| crystal | case | method | remark | result |
|---|---|---|---|---|
| amorphous gallium-zinc oxide (2:1 Ga:Zn) | Ga atom (bonded to 4 O at 1.83 to 1.86 Å), defect-free, melt-quenched sample 1 | r2SCAN with semicore states | such values missed their lab check; a learned potential made the glass | ⁷¹Ga C_Q -10.8 MHz |
| gas-phase reaction SbOBr$_3$⁻ → SbBr$_3$⁻ + O | - | ωB97M-V//ωB97X-D3(BJ) | not checked against measurements | dissociation energy D_0 3.43 eV |
| neutral Cs atom interacting with a neutral La atom in vacuum | lowest state found, E(AB) − E(A) − E(B) | scalar-relativistic PBE0 | not checked against measurements | interatomic potential at 1.4 Å 90.51 eV; interatomic potential at 1.5 Å 65.28 eV; interatomic potential at 1.6 Å 46.49 eV; interatomic potential at 1.8 Å 23.73 eV; interatomic potential at 2 Å 11.91 eV; interatomic potential at 2.2 Å 5.645 eV |
| tetragonal SnO | $\mathrm{Mo_{Sn}}$ defect | r2SCAN+rVV10 | - | shortest Mo–O separation, defect charge +1 1.97 Å; distance of the Mo atom from the lattice site, charge +1 0.28 Å; shortest Mo–O separation, defect charge 0 2.09 Å; distance of the Mo atom from the lattice site, charge 0 0.31 Å |